Calculated properties

Co at the Σ13 (320)[001] symmetric tilt grain boundary in fcc Cu, one solute atom per 0.69 nm²
functional: r2SCAN meta-GGA
remark: this method missed its lab check
E_seg at the most favorable segregation site, relative to a substitutional site in bulk Cu (negative if bound): -0.01 eV